Computed values

compound; symmetry; system; method; remark; result
Mn3B7O13F; #161; -; r2SCAN+U; without LO-TO splitting; top zone-centre optical mode 1390 1/cm
CoCr(BO3)2; #148; for T = 600 K; r2SCAN+U; -; "intragranular κ_lat along the a axis (grain size 100 nm) 15 W/m-K; b-axis κph within one 100 nm crystallite 15 W/m-K; lattice thermal conductivity along the c axis within a single 100 nm grain 13 W/m-K"